First-principles data

optB88-vdW//rev-vdW-DF2 predicts that *AlCl2 → *AlCl + *Cl over Ir(111) (remark: this method puts whole depositions too far uphill) has a reaction energy at infinite separation of the adsorbed species of 0.14 eV.